CoAuIn (Imma, #74); hybrid DFT (HSE06); minimum optical phonon frequency ω_min at the Γ point (imaginary modes negative): 34.04 cm⁻¹
MgZn₂Se₂Te (Imm2, #44); DFT (r2SCAN); minimum optical phonon frequency ω_min at the Γ point (imaginary modes negative): 57.98 cm⁻¹
GaGeO₃ (P-31m, #162); DFT (PBEsol); minimum optical phonon frequency ω_min at the Γ point (imaginary modes negative): 136.8 cm⁻¹; average electronic part of the relative permittivity: 4.101; n∞ (orientational average): 2.025; extraordinary minus ordinary refractive index: 0.100
HfAl2Mn3 (P4/mmm), +5.4% shear strain between [100] and [001]; DFT (PBEsol); minimum optical phonon frequency ω_min at the Γ point (imaginary modes negative): 119.0 cm⁻¹
BaRhCoSb₂ (I-4m2, #119); PET-OMat-S (machine-learned potential); minimum optical phonon frequency ω_min at the Γ point (imaginary modes negative): 50.93 cm⁻¹
Ta₄ZnC₂S (P-6m2, #187); DFT (PBEsol); minimum optical phonon frequency ω_min at the Γ point (imaginary modes negative): 64.99 cm⁻¹; e-ph resistivity at 300 K (I ∥ ab): 33.86 μΩ-cm; phonon-limited electrical resistivity ρc at 300 K: 43.69 μΩ-cm; λep: 0.646; electron mean free path at 300 K: 3.741 nm
LiHfPtTl (F-43m); MACE-MPA-0 (machine-learned potential); minimum optical phonon frequency ω_min at the Γ point (imaginary modes negative): 125.0 cm⁻¹
AgCu₂ (P6₃/mmc, #194); DFT (PBEsol); minimum optical phonon frequency ω_min at the Γ point (imaginary modes negative): 46.51 cm⁻¹; e-ph resistivity at 300 K (I ∥ ab): 2.521 μΩ-cm; phonon-limited electrical resistivity ρc at 300 K: 2.683 μΩ-cm; λep: 0.162; electron mean free path at 300 K: 31.57 nm
LaTlO3 (P63/mmc), on the lattice of LaInO3; r2SCAN+D3(BJ); minimum optical phonon frequency ω_min at the Γ point (imaginary modes negative): -43.63 cm⁻¹; average electronic part of the relative permittivity: 4.839; n∞ (orientational average): 2.200; extraordinary minus ordinary refractive index: -0.012
Cu₂SiS₃ (Cmc2₁, #36), -2% strain applied along the [100] axis; DFT (r2SCAN); minimum optical phonon frequency ω_min at the Γ point (imaginary modes negative): 70.40 cm⁻¹; average electronic part of the relative permittivity: 7.863; n∞ (orientational average): 2.804
ordered Zr₀.₅Ti₀.₅O₂ (Pc, #7), in the unit cell of HfZrO₄; DFT (PBEsol); minimum optical phonon frequency ω_min at the Γ point (imaginary modes negative): 92.01 cm⁻¹
Cs₂YbCl₄ (I4/mmm, #139), (001) biaxial strain, ε = +0.75%; DFT (PBEsol); minimum optical phonon frequency ω_min at the Γ point (imaginary modes negative): 37.23 cm⁻¹